Calculated properties

Al₂CaS₄ (Fd-3m) was studied in PET-OMAD-S+D3(BJ) (machine-learned potential), where its ΔHf equals -1.42 eV atom⁻¹.